First-principles data

| Compound | Space group | Theory | Average volume per atom [Å3/atom] |
|---|---|---|---|
| Cu2ZrSe2S | C2/m | r2SCAN | 21 |
| Mg₄PtCu | I422 | r2SCAN | 18 |
| Fr₃Ca₂At₂Br₅ | I4/mmm | r2SCAN+rVV10 | 42 |
| Fr₂AgAmBr₆ | Fm3̄m | r2SCAN+rVV10 | 36 |
| Ti₃Co₄As₄ | Pm | r2SCAN | 14 |
| FrF₃ | P2₁2₁2₁ | r2SCAN | 23 |
| YbPdP | I4₁md | r2SCAN | 19 |
| Ti₂NiAl | I4/mmm | r2SCAN | 15 |